Simulation summary

Q: What does r²SCAN+rVV10 give for a neutral Co vacancy (site 1 of 3) in orthorhombic Co₅PdNi₆ (space group Cmmm) (36-atom cell)?
A: The density of states within about 0.4 eV of the Fermi level is 0.904 states/eV per atom, the spin polarisation near the Fermi level is -70.69 %, the net spin moment of the cell is 41.01 μB and the largest spin moment on one atom is 2.100 μB.